Compound & Space group & System & Method & Remark & Result \\
\hline
ZnAl2O4 spinel & Fd-3m & +3% biaxial strain in the (001) plane & MACE-MPA-0 (machine-learned potential) & - & energy relative to the unstrained structure 13.44 meV atom⁻¹; ⟨σ$_∥$⟩ (tension positive) 7.088 GPa \\
ordered W$_{0.5}$Mo$_{0.5}$O$_3$ & Amm2, no. 38 & -1% biaxial strain in the (001) plane & GGA-PBE & - & energy relative to the unstrained structure 2.382 meV atom⁻¹; ⟨σ$_∥$⟩ (tension positive) -2.635 GPa \\
K$_3$Ta$_2$NbO$_9$ (potassium tantalum niobium oxide) & P4/mmm, no. 123 & +2% biaxial strain in the (110) plane, other dimensions held & MACE-MPA-0 (machine-learned potential) & - & energy relative to the unstrained structure 12.79 meV atom⁻¹; ⟨σ$_∥$⟩ (tension positive) 7.447 GPa \\
Ga$_8$P$_3$NAs$_4$ & R3m, no. 160 & +1.5% biaxial strain in the (0001) plane, other dimensions held & HSE & doubtful: it includes the strain energy of another functional's geometry & energy relative to the unstrained structure 0.779 meV atom⁻¹ \\
C16 CuAl$_2$ & - & +1% biaxial strain in the (001) plane & EAM (force field) & - & energy relative to the unstrained structure 1.941 meV atom⁻¹; ⟨σ$_∥$⟩ (tension positive) 2.091 GPa \\
Sn$_4$Pb$_2$Se$_3$Te$_3$ & P2/m, no. 10 & -2.4% biaxial strain in the (001) plane & LAK & - & energy relative to the unstrained structure 8.040 meV atom⁻¹; ⟨σ$_∥$⟩ (tension positive) -1.677 GPa \\
zinc-blende AlAs & F$\bar{4}$3m, no. 216 & -4.5% biaxial strain in the (110) plane & GGA-PBEsol & - & energy relative to the unstrained structure 43.63 meV atom⁻¹; ⟨σ$_∥$⟩ (tension positive) -6.801 GPa \\
CaZnFe$_4$O$_8$ (calcium zinc iron oxide) & R3m, no. 160 & -4.5% uniaxial strain along [1-100] & SevenNet-0 (machine-learned potential) & - & energy relative to the unstrained structure 11.70 meV atom⁻¹; uniaxial normal stress (compression negative) -6.908 GPa \\